Calculated properties

Compound & Symmetry & System & Functional & Remark & Formation energy [eV per atom] \\
\hline
W3MoSe6Te2 & Pmm2 & - & rSCAN & doubtful: it includes the strain energy of another functional's geometry & -0.49 \\
Ag3Cu2NiAl2 & Amm2 & - & LDA & doubtful: it includes the strain energy of another functional's geometry & -0.11 \\
B2 MgSc & - & starting from the CsCl-type structure & PBE & - & -0.03 \\
IrCo3 & R-3m & - & SevenNet-0 (machine-learned potential) & - & 0.06 \\
Li2NbPO6 & R3 & - & MACE-MPA-0 (machine-learned potential) & - & -2.35 \\
MgZn3SSe2Te & Pm & - & PET-OMAD-S (machine-learned potential) & - & -0.71 \\
LiAsO2 & R-3m & - & LDA & - & -1.52 \\
HfV & R-3m & - & r²SCAN & doubtful: it includes the strain energy of another functional's geometry & 0.41 \\
Na3V3RhO8 & C2/m & - & PBE+U & - & -2.15 \\
SrCaS2 & R-3m & - & SCAN & - & -2.48 \\
Ba2SnZrO6 & P4/mmm & - & vdW-DF & doubtful: it includes the strain energy of another functional's geometry & -2.92 \\
TaNbCo6 & Fm-3m & - & LDA & - & -0.31 \\
Tl3ScF6 & Fm-3m & - & PBEsol & doubtful: it includes the strain energy of another functional's geometry & -2.57 \\
Mn4AuZn3 & P4/mmm & - & MACE-MPA-0 (machine-learned potential) & - & 0.03 \\
Hf3Si3N8 & R3 & - & RPBE & doubtful: it includes the strain energy of another functional's geometry & -0.88 \\
RuCoNi & Cm & - & PBEsol & - & 0.15 \\